First-principles data

| formula | space group | theory | energy of formation [eV/atom] |
|---|---|---|---|
| MoWN$_2$ | P3m1 | PBE | -0.3 |